| formula | symmetry | case | functional | ionization energy [eV] |
|---|---|---|---|---|
| triclinic zinc pyrovanadate (Zn<sub>2</sub>V<sub>2</sub>O<sub>7</sub>) | No. 2 | (0 0 1)-oriented surface, O termination above O and Zn, from the bulk band edges | HSE06 hybrid DFT | 8.2 |
| La2CuScTe5 | Cmc21 | (001) surface, ending in half a plane of La over Te, from the bulk band edges | r²SCAN+rVV10 | 4.0 |